Ti2MoGe2Si4 (C222), +1.5% biaxial strain in the (100) plane by LDA → density of states N(E) averaged over approximately EF ± 0.2 eV 0.327 states/eV per atom
MnNi7 (Cmmm) by r2SCAN → density of states N(E) averaged over approximately EF ± 0.2 eV 0.816 states/eV per atom, spin polarization ratio near the Fermi energy -65.51 %, largest single-site spin moment (m_max) 3.534 Bohr magnetons
SrFeSn3 (I4mm) by optB88-vdW → density of states N(E) averaged over approximately EF ± 0.2 eV 0.686 states/eV per atom, spin polarization ratio near the Fermi energy -46.43 %, largest single-site spin moment (m_max) 1.759 Bohr magnetons
Ti2S3 (R-3), +1.5% uniaxial strain along [11-20] by GFN1-xTB (tight binding) (remark: doubtful: it relaxed to a cell whose proportions differ from the given one's by over 8%) → density of states N(E) averaged over approximately EF ± 0.2 eV 3.940 states/eV per atom, E_strain 1.066 meV/atom, uniaxial stress (tension positive) 1.334 GPa
CoPt3Ni4 (Imm2), -1% biaxial strain in the (100) plane by PBEsol → density of states N(E) averaged over approximately EF ± 0.2 eV 1.331 states/eV per atom, spin polarization ratio near the Fermi energy -59.13 %, largest single-site spin moment (m_max) 1.871 Bohr magnetons, E_strain 2.252 meV/atom, mean in-plane stress (negative in compression) -2.937 GPa
CaAuGa6 (P4/mmm), +3% biaxial strain in the (001) plane by PBEsol (remark: doubtful: the k-mesh, or the interpolation on it, may be too coarse) → density of states N(E) averaged over approximately EF ± 0.2 eV 0.313 states/eV per atom
CoRu2 (Cmcm), on the lattice of CoNi2 by HSE06 → density of states N(E) averaged over approximately EF ± 0.2 eV 0.657 states/eV per atom
CoNiW2P4 (P-3m1), at 1.5 GPa by LAK → density of states N(E) averaged over approximately EF ± 0.2 eV 0.300 states/eV per atom
CoAlGe (P4/nmm) by PBEsol → density of states N(E) averaged over approximately EF ± 0.2 eV 0.464 states/eV per atom, spin polarization ratio near the Fermi energy 23.98 %, largest single-site spin moment (m_max) 0.404 Bohr magnetons, MAE (positive for easy axis) 0.012 meV/atom, magnetocrystalline anisotropy energy per unit volume (positive values favor an easy axis) 0.134 MJ/m³, orbital contribution to the magnetic moment of the most magnetic element 0.020 Bohr magnetons
LiMgPdSn-type CrFeCoGe, -1.6% biaxial strain in the (001) plane by HSE12s → density of states N(E) averaged over approximately EF ± 0.2 eV 0.435 states/eV per atom, spin polarization ratio near the Fermi energy -33.53 %, largest single-site spin moment (m_max) 2.824 Bohr magnetons
eta-AuSn4 (Ccce), +2.4% uniaxial strain along [100] by MS-B86bl → density of states N(E) averaged over approximately EF ± 0.2 eV 0.457 states/eV per atom
Hf2PdP (Cmcm) by LDA → density of states N(E) averaged over approximately EF ± 0.2 eV 0.623 states/eV per atom
Cu3Ni3Cd2 (Pmmm), on the lattice of Pt3Ni3Cd2 by r2SCAN+rVV10 → density of states N(E) averaged over approximately EF ± 0.2 eV 0.615 states/eV per atom
Co2Rh3Al4 (Pmmm) by r2SCAN → density of states N(E) averaged over approximately EF ± 0.2 eV 0.484 states/eV per atom, spin polarization ratio near the Fermi energy -40.56 %, largest single-site spin moment (m_max) 2.160 Bohr magnetons
Hf2Ti2N (Cmmm) by PBEsol → density of states N(E) averaged over approximately EF ± 0.2 eV 0.723 states/eV per atom
ZrNi2Si (P63/mmc) by r2SCAN (remark: doubtful: the differences between the cells may be largely numerical noise or rounding) → density of states N(E) averaged over approximately EF ± 0.2 eV 0.701 states/eV per atom
Ca2TaCo4Si3 (P-4m2) by PBEsol → density of states N(E) averaged over approximately EF ± 0.2 eV 0.701 states/eV per atom, G_Hill 59.52 GPa, Young's modulus (Voigt–Reuss–Hill average) 155.5 GPa, second-order elastic constant C11 196.2 GPa, second-order elastic constant C12 117.4 GPa, second-order elastic constant C13 98.37 GPa
PdTiNi2Ge2 (P-6m2) by rVV10 → density of states N(E) averaged over approximately EF ± 0.2 eV 0.792 states/eV per atom
Y2WMoGe2C (Cm), -3% uniaxial strain along [001] by r2SCAN (remark: doubtful: the average over energy may be far from the value at the Fermi level itself, and can even change the other way) → density of states N(E) averaged over approximately EF ± 0.2 eV 0.258 states/eV per atom
TiTaMo5 (Fmm2) by PBEsol → density of states N(E) averaged over approximately EF ± 0.2 eV 0.787 states/eV per atom
6R-TaSe2 (R3m), at 3 GPa by OFR2 → density of states N(E) averaged over approximately EF ± 0.2 eV 0.588 states/eV per atom
Ti2ZnN (R-3m), +1.6% uniaxial strain along [1-100] by PBEsol → density of states N(E) averaged over approximately EF ± 0.2 eV 0.680 states/eV per atom, average vF 2.780 10⁵ m/s, E_strain 2.117 meV/atom, uniaxial stress (tension positive) 3.418 GPa
V5CuOs4 (P4/mmm), on the lattice of V5CuFe4 by LDA (VWN) → density of states N(E) averaged over approximately EF ± 0.2 eV 1.148 states/eV per atom
Ir5Co (Cmmm) by PBEsol → density of states N(E) averaged over approximately EF ± 0.2 eV 1.085 states/eV per atom